DFT results

Q: What does RPBE ΔSCF on r²SCAN+rVV10 geometries give for an O atom (bonded to N, and to Mo of the surface) of intact adsorbed N2O on clean (110) surface of molybdenum (adsorbed at an areal density of 0.89/nm²) (remark: at best metastable, as a reacted form is lower)?
A: The O 1s XPS peak position on a Fermi-referenced binding-energy scale calibrated with one measured line is 530.70 eV.